At the r2SCAN meta-GGA level, rhombohedral ZrH3 (zirconium hydride) (space group R3m, rhombohedral) shows a formation enthalpy of -0.34 eV per atom.
According to r2SCAN meta-GGA, orthorhombic intermetallic Hf3V (space group Cmcm, orthorhombic) has a formation enthalpy of 0.10 eV per atom.